GeBiSbTeSe3, atomically thin sheet by PET-OMAD-S (machine-learned potential) (remark: doubtful: the cell and its end members may not have kept one structure) => alloy formation energy referenced to the corresponding GeBiSbTe4 and GeBiSbSe4 sheets 10.18 meV/atom